We ran r2SCAN on HSE06 geometries on the hydrogen interstitial paired with aluminum on the hafnium site in HfZrO4 (HZO) [Pc] (polar orthorhombic phase, Hf and Zr in alternate (001) planes, charge +1, spin 1/2, about C1 symmetry, nucleus: Zr with 7 O at 2.04 to 2.29 Å, 2.28 Å from the atom with the most spin) (remark: a lower, rearranged state exists; the isotropic part is numerically unsure by about 3 MHz; the isotropic part lacks core polarization; in a test radical the isotropic part was over 25% off the all-electron value) and found that its isotropic ⁹¹Zr HFCC is 8.07 MHz.

We ran hybrid DFT (HSE06) on Ge on Zr's site next to Sc on Zr's site in monoclinic ZrO2 [P21/c] (charge 0, spin 1/2, about C1 symmetry, nucleus: Zr with 7 O at 2.04 to 2.29 Å, 6.73 Å from the atom with the most spin) (remark: a lower, rearranged state exists; the isotropic part is numerically unsure by about 3 MHz; the isotropic part lacks core polarization) and found that its isotropic ⁹¹Zr HFCC is -1.09 MHz.

When La on Hf's site next to Zr on Hf's site in monoclinic HfO2 [P21/c] (charge +2, spin 3/2, about C1 symmetry, nucleus: Zr with 7 O at 2.05 to 2.19 Å, part of the defect, 7.86 Å from the atom with the most spin) is calculated with DD-PBE0 on HSE06 geometries (remark: the isotropic part is numerically unsure by about 3 MHz; the isotropic part lacks core polarization), the isotropic ⁹¹Zr HFCC is 4.27 MHz.

When nitrogen on the oxygen site paired with nitrogen on the oxygen site in tetragonal ZrSiO4 (zirconium silicate) [I41/amd] (charge +1, spin 1/2, about C1 symmetry, nucleus: Zr with 7 O at 2.10 to 2.29 Å and 1 N at 2.43 Å, 3.3 Å from the atom with the most spin) is calculated with PBEsol on HSE06 geometries (remark: a lower, rearranged state exists; the isotropic part is numerically unsure by about 3 MHz; the isotropic part lacks core polarization), the isotropic ⁹¹Zr HFCC is -27.3 MHz.